DFT results

According to r²SCAN, the Be$_\text{Si}$–O$_\text{C}$ complex in 4H-silicon carbide (P6$_{3}$mc, hexagonal) (4H polytype, 0 charge state, C site with 4 Si neighbors at 1.88–1.90 Å and Si site with 4 C neighbors at 1.88–1.89 Å) (remark: such values missed their lab check; the frozen core may make Si's shifts 10 to 20% too large) has an initial-state Si 2p BE shift vs. the perfect crystal (avg. of 3 atoms, 2.5 Å from defect center) of 1.02 eV and an initial-state Si 2p BE shift vs. the perfect crystal (avg. of 3 atoms, 3.8 Å from defect center) of -0.24 eV.